With r2SCAN, we obtain for orthorhombic ZnSnN₂ in No. 33 a calculated density of 6.54 g/cm³, an E_compound − E_competing phases of -71 meV per atom and a cohesive energy of 3.67 eV per atom.
Calculations on IrAsS₃ in No. 62 with r2SCAN yield a magnetic moment per atom of 0.00 Bohr magnetons per atom.